Q: What does r²SCAN give for a neutral O vacancy in GaAl3O6 [R3]?
A: The vacancy-induced change in total magnetic moment is 0.00 μB.

Q: What does r²SCAN give for a neutral Vac_O center in Co1 Li1 O8 V4 [F-43m]?
A: The vacancy-induced change in total magnetic moment is 0.00 μB.

Q: What does r²SCAN give for a neutral V_Fe center in Al4 Fe3 Ni1 [P4/mmm]?
A: The vacancy-induced change in total magnetic moment is -2.83 μB.

Task: estimate the r²SCAN result for a neutral V_N center in Mn3 Mo2 N6 Ni1 [R3m].
Answer: vacancy-induced change in total magnetic moment 0.44 μB